DFT results

Formula & Symmetry & Method & Lowest zone-centre optic mode frequency (negative when imaginary) [cm⁻¹] \\
\hline
HgZn2Te3 & P3m1 & PET-OMat-S+D3(BJ) (machine-learned potential) & 22.21 \\